Computed values

GFN1-xTB (tight binding) run on orthorhombic Al1 B3 N4 in Imm2 (remark: doubtful: it relaxed to a cell whose proportions differ from the given one's by over 8%) finished: hole mass (harmonic mean over directions) = 1.353 m_e